We ran r2SCAN+rVV10 on the etch step (*O)2SiF2 + FNO(g) → (*O)SiF3 + *ONO (FNO breaking the Si-O back bond) on a-SiO2 with 4.1 F atoms/nm² (Si site with initial bond lengths Si-F 1.56, 1.58 Å and Si-O 1.60, 1.61 Å, breaking the 1.61 Å bond, 1.45 nm² cell) (remark: one patch of a glass that a learned potential made; one site of one small amorphous model; the surface is metastable, as it has a lower form) and found that its zero-point correction to the activation barrier (from the adsorbed state) is 0.01 eV, its zero-point correction to the transition-state energy (relative to the separated reactants) is 0.03 eV, its zero-point correction to the adsorption energy before reaction is 0.02 eV and its zero-point correction to the reaction energy (from the separated reactants to the product) is 0.03 eV.
We ran r2SCAN on HSE06 geometries on a N vacancy in gallium(III) nitride (charge +2, spin 1/2, about C3v symmetry, nucleus: N with 4 Ga at 1.90 to 1.97 Å, 1.9 Å from the atom with the most spin, mean of 3 alike) (remark: this charge is never the stable one) and found that its quadrupole coupling eQVzz/h of ¹⁴N is 0.67 MHz and its net spin on the atom (in its Voronoi cell) is 0.029 electrons.
We ran HSE06 on r2SCAN geometries on an O atom (bonded to 3 Ga; 3.36 Å from the defect) at an O vacancy holding one H (charge -1; as H on metal; the missing O was bonded to 1 In and 2 Ga; nearest metals Ga at 1.5 Å, In at 1.6 Å, Ga at 2.3 Å, Ga at 3.3 Å and Zn at 3.6 Å) in a-InGaZnO (In:Ga:Zn = 1:4:1) (remark: such values missed their lab check; a learned potential made the glass; metals trap two of the electrons, and in HSE06 such forms are almost never as stable as charge +1) and found that its quadrupole coupling C_Q of ¹⁷O is 5.55 MHz.
When a 3-layer GaSe slab with the stacking sequence AbbA BccB CaaC (stacking sequence read from the bottom up, capital letters denote anions) is calculated with r2SCAN+rVV10 (remark: not checked against measurements), the share of the conduction band minimum on layer 2 from the bottom is 41 % and the share of the conduction band minimum on layer 3 from the bottom is 28 %.
When the reaction C2H4(g) → C2H4* (addition to dangling bonds; one C atom bonds to each site) at the two atoms of one dimer (bare Ge and bare Ge) on otherwise chlorine-terminated Si(001) 2x1 surface (periodic surface cell, 2.36 nm²) is calculated with transition-state theory on ωB97M-V//r2SCAN+rVV10 (remark: r2SCAN+rVV10 missed its lab check on barriers), the log10 of the rate of crossing the barrier in s⁻¹ (from the gas at 1 Torr, per free site, 400 °C) is 4.8, the log10 of the rate of crossing the barrier in s⁻¹ (from the gas at 1 Torr, per free site, 600 °C) is 4.1, the log10 of the rate of crossing the barrier in s⁻¹ (from the gas at 1 Torr, per free site, 800 °C) is 3.7, the log10 of the rate of crossing the barrier in s⁻¹ (from the gas at 1 Torr, per free site, 1000 °C) is 3.5, the log10 of the rate constant of crossing the barrier in s⁻¹ (from the adsorbed state, 400 °C) is 8.6 and the log10 of the rate constant of crossing the barrier in s⁻¹ (from the adsorbed state, 600 °C) is 9.5.
We ran ωB97X-D3(BJ) on the transition state of the gas-phase ligand exchange WH2Cp2 + Al(CH3)3 → WH(CH3)Cp2 + AlH(CH3)2 (along the singlet reaction coordinate) and found that its Al-H distance (forming bond) is 1.62 Å and its Al-H Mayer bond order (forming bond) is 0.65.
We ran DD-PBE0 on HSE06 geometries on Co incorporated on the Hf sublattice in m-hafnia (charge +1, spin 1, about C1 symmetry, nucleus: Co with 6 O at 1.83 to 2.06 Å, part of the defect and with the most spin) (remark: not checked against measurements; a lower, rearranged state exists; the ground state is unsure) and found that its quadrupole coupling eQVzz/h of ⁵⁹Co is 107 MHz.
When the fourth transition state in the aqueous cleavage of the Si-N bond of Si(NH2)F2-N(SiH3)2 (a cluster model of silicon nitride) by water (3 further explicit waters, in pure water, associative path; at this point: 3 H transfers) is calculated with B3LYP-D4/C-PCM, the Si-N distance (bond to the leaving group) is 1.900 Å and the magnitude of the imaginary frequency is 602 cm-1.
We ran rev-vdW-DF2 on CH3CH2CH2CH2 adsorbed on C54-TiSi2(111) with Si termination (remark: this method missed its lab check) and found that its formation energy (against CH4(g) and H2(g)) is 1.99 eV.
When an isolated system of one neutral boron atom and one neutral chlorine atom (CM-frame energies, classical scattering off the repulsive wall of the lowest electronic state found) is calculated with scalar-relativistic PBE0 (remark: not checked against measurements), the momentum-transfer cross section (at 100 eV) is 1.96 Å², the momentum-transfer cross section (at 300 eV) is 0.959 Å², the momentum-transfer cross section (at 1000 eV) is 0.378 Å² and the momentum-transfer cross section (at 3000 eV) is 0.137 Å².
We ran r2SCAN+rVV10 on Hf-alloyed anatase TiO2 with 3 Hf on the Ti sublattice per 8 formula units (one SQS supercell relaxed to zero stress, P2 symmetry) (remark: not checked against measurements) and found that its mean bond length of Hf is 2.057 Å, its effective coordination number of Hf is 6, its mean bond length of Ti is 1.955 Å and its effective coordination number of Ti is 5.9.
We ran LAK on one Al atom replacing Zr in the TiN(111)/o-Hf0.5Zr0.5O2/TiN(111) structure with 5.6 added O per nm² (5.4 Å into the orthorhombic Hf0.5Zr0.5O2 from the electrode's terminating plane at interface 1, site bound to 7 O atoms, 6.3×10¹³/cm²) (remark: one site in one model; the oxide holds a little charge at the Fermi level) and found that its charge state at the electrode's Fermi level is -1 e.